First-principles data

Within r²SCAN+rVV10 and r²SCAN, indium(III) selenide (space group #44) (remark: signs depend on the cell's orientation) is found to have a piezoelectric matrix element d$_{15}$ (strain-charge form) of -2.5 pC/N, a piezoelectric matrix element d$_{24}$ (strain-charge form) of 15.2 pC/N, a piezoelectric matrix element d$_{31}$ (strain-charge form) of -1.3 pC/N, a piezoelectric matrix element d$_{32}$ (strain-charge form) of 4.5 pC/N and a piezoelectric matrix element d$_{33}$ (strain-charge form) of -1.3 pC/N.
Within r²SCAN, BaMg$_{2}$V$_{2}$O$_{8}$ (space group #142) (at 600 K) is found to have a lattice thermal conductivity (κ$_{l}$) along [100] of 1.6 W m⁻¹ K⁻¹, a lattice thermal conductivity along the b axis of 1.6 W m⁻¹ K⁻¹ and a κ$_{lat}$ (c axis) of 2.6 W m⁻¹ K⁻¹.
Within r²SCAN, Na$_{3}$AlP$_{2}$ (space group #72) is found to have a highest infrared-active longitudinal optical mode frequency of 420 cm-1.
Within r²SCAN, epsilon-NiIn is found to have a Tc with μ* = 0.10 of 0.00 K and a Tc with μ* = 0.16 of 0.00 K.